r2SCAN+U run on NpRhAlO6 (P42nm) finished: computed band gap = 1.09 eV
r2SCAN+rVV10 run on CsKTiS3 (C2/c) finished: electrons per atom (filled shells, Cs 5p) = 6.0, band centre from the valence band top (filled shells, Cs 5p) = -7.98 eV, electrons per atom (filled shells, K 3p) = 6.0, band centre from the valence band top (filled shells, K 3p) = -13.29 eV, electrons per atom (filled shells, Ti 3d) = 2.6, electrons per atom (filled shells, S 3p) = 4.9
DFT-r2SCAN run on Ga3Ir2Ru (Cmmm) finished: formation energy = -0.46 eV per atom
DFT-r2SCAN run on Zn4Au2Mg (P42/mnm) finished: interband ε2 (3 eV) = 11, interband ε2 (5 eV) = 3.3
DFT-r2SCAN run on CsCl-type ruthenium monoaluminide finished: interband ε2 (3 eV) = 11, interband ε2 (5 eV) = 5.7
DFT-r2SCAN run on Ti3CrGaSe8 (R3m) finished: electrons per atom (filled shells, Ga 4s) = 1.1, band centre from the valence band top (filled shells, Ga 4s) = -7.87 eV, electrons per atom (filled shells, Ga 4p) = 1.7, electrons per atom (filled shells, Cr 3d) = 4.7, band centre from the valence band top (filled shells, Cr 3d) = -2.66 eV, electrons per atom (filled shells, Ti 3d) = 2.7
DFT-r2SCAN run on La3Pt7B2 (R-3m) finished: permittivity at 633 nm (ε1) = -2.1, permittivity at 633 nm (ε2) = 22
r2SCAN+rVV10 run on ZnYTe2 (Amm2) finished: resistivity times mean free path along worst axis = 451 ×10⁻¹⁶ Ω m²
DFT-r2SCAN run on SnZn4Ba2Ge3 (P-4m2) finished: states at the Fermi level per eV per atom of its element (Ba 5d) = 0.13, states at the Fermi level per eV per atom of its element (Zn 3d) = 0.008, states at the Fermi level per eV per atom of its element (Sn 5s) = 0.053, states at the Fermi level per eV per atom of its element (Sn 5p) = 0.32, states at the Fermi level per eV per atom of its element (Ge 4s) = 0.025, states at the Fermi level per eV per atom of its element (Ge 4p) = 0.29
DFT-r2SCAN run on GaPdSb (F-43m) finished: colour CIELAB (L*) = 81, colour CIELAB (a*) = -3, colour CIELAB (b*) = -5, colour CIELAB (C*) = 6
DFT-r2SCAN run on AlCoNd3S7 (P63) finished: distance to the next valence band of its spin = 0.02 eV
r2SCAN+rVV10 run on PuSm3Rb4S8 (R-3m) finished: formation energy = -2.11 eV per atom